Computed values

crystal  space group  system  theory  remark  result
FeHf2N  P63/mmc  -  rVV10  doubtful: it includes the strain energy of another functional's geometry  formation energy -0.83 eV atom⁻¹
CuLi3I4  Amm2  -  PET-OMat-S (machine-learned potential)  -  mean atomic volume 31.6 Å³/atom
MgIn2CdCl6  R3  -  HSE12  -  calculated minimum direct energy gap 4.488 eV
bismuth diselenide  C2/m  +1.5% (001) biaxial strain  GFN1-xTB (tight binding)  -  strain energy 4.677 meV/atom; mean biaxial stress (tension positive) 2.074 GPa
Al2In2NAs3  P-4m2  -  SevenNet-l3i5 (machine-learned potential)  -  mean atomic volume 22.6 Å³/atom
ZrHfSi  I4/mmm  -  HSE06 hybrid DFT  doubtful: it includes the strain energy of another functional's geometry  formation energy -0.70 eV atom⁻¹
TlLaS2  Imma  -  SCAN  -  calculated bandgap energy 0.50 eV
Zn7S5SeTe  R3m  +1.5% uniaxial strain along [0001], other dimensions held  Stillinger-Weber (force field)  -  strain energy 1.873 meV/atom; uniaxial stress σ (positive in tension) 1.767 GPa
TaW2Ag  Fm-3m  -  WC  -  formation energy 0.62 eV atom⁻¹
Si2BGe  C2/m  lattice parameters set to Si2CGe values  BLYP  doubtful: a label or description may not fit the structure that was computed  D(E) averaged from about 0.2 eV below to about 0.2 eV above E_F 0.474 states/eV per atom
BiNiBaO6  P312  -  SevenNet-0 (machine-learned potential)  without LO-TO splitting  highest Γ-point phonon frequency 576 cm-1
MoSiC2  P-4m2  P = 2.5 GPa  r2SCAN meta-GGA  without LO-TO splitting  highest Γ-point phonon frequency 715 cm-1